First-principles data

Task: estimate the PBEsol+DMFT result for CrFe4Ir4 (I4/mmm).
Answer: maximum dynamically screened moment of a d shell in the paramagnetic state 1.573 μ_B, max. instantaneous d moment 2.329 μ_B and quasi-particle mass in units of the bare band mass 2.866

Q: What does r2SCAN+D3(BJ)-ATM give for the (100) surface of SrRuSb2 (P4/nmm) (10.9 Å film)?
A: The calculated VBM–CBM gap is 0.00 eV.

Q: What does N12 give for the (11-20) surface of RbGaSbH (P3m1) (8.7 Å film) (remark: doubtful: it includes the strain energy of another functional's geometry)?
A: The surface energy γ is 0.30 J m⁻².

Q: What does LDA give for the (010) surface of Ag2Zn2TeO6 (C2/m) (13.8 Å film)?
A: The ionization energy is 5.43 eV.

Task: estimate the r2SCAN result for the neutral Te vacancy (V_{Te}) (site 2 of 3) in In4GaTe3Se2 (Cm) (30-atom cell).
Answer: N(E) within ~0.4 eV of EF 0.328 states/eV per atom

Q: What does r2SCAN+D3(BJ) give for the (10-10) surface of Mg3PtGa3Ge2 (P-62m) (17.5 Å film)?
A: The vacuum work function is 3.88 eV.

Task: estimate the PBEsol result for the (11-20) surface of SrAg2SeTe (P3m1) (9.0 Å film).
Answer: surface energy γ 0.42 J m⁻²

Q: What does r2SCAN+D3(BJ) give for a neutral interstitial Cu atom (Cu_{i}) in LaHCl2 (R3m) (28-atom cell)?
A: The calculated maximum gap around the Fermi energy is 2.411 eV and the calculated HOMO-LUMO energy gap ΔEHL is 0.334 eV.

Q: What does HSE06 give for Sc6Co3As2P (C2)?
A: The ΔEf is -0.82 eV per atom.

Q: What does HISS give for Zn replacing Ag (Zn_{Ag}) (next to 12 Ag) in RhAg7 (Fm-3m) (3.57% Zn)?
A: The N(E) within ~0.4 eV of EF is 0.264 states/eV per atom.

Q: What does PBEsol give for HfTi5C3N3 (P4mm)?
A: The N(E) within ~0.4 eV of EF is 0.316 states/eV per atom.

Q: What does r2SCAN+rVV10 give for the (110) surface of CoPtCu (P4mm) (5.7 Å film)?
A: The N(E) within ~0.2 eV of EF is 0.758 states/eV per atom, the spin polarisation near the Fermi level is -46.85 % and the largest local magnetic moment (spin contribution) is 2.182 μ_B.